Simulation summary

HSE06 on r²SCAN+rVV10 geometries run on a free-standing (100) film of 4 cation layers cut from α-PbO2-type (Pbcn) TiO2, indexed on a 4.5 × 5.5 × 4.9 Å cell, bare (remark: not checked against measurements; these methods wrongly put other TiO2 phases below rutile) finished: ΔE vs. bulk rutile (P42/mnm) = 528.4 meV per cation, bulk energy of the corresponding polymorph with respect to rutile (P42/mnm) = -6.7 meV per cation